First-principles data

| Crystal | Space group | Method | Density of states within about 0.4 eV of the Fermi energy [states/eV per atom] |
|---|---|---|---|
| TaIrSi | No. 11 | HSE12s | 0.260 |